Simulation summary

Q: What does B2GP-PLYP-D3(BJ)//ωB97X-D3(BJ) give for the gas-phase dissociative ionization e⁻ + CH2NHMe → NHMe + CH2⁺ + 2 e⁻ (parent molecule: methylaminomethyl radical) (remark: not checked against measurements)?
A: The thermochemical onset at 0 K is 14.45 eV.